r2SCAN run on GdPd6Hg (space group Fm-3m) finished: magnetic moment per atom = 0.00 μ_B/atom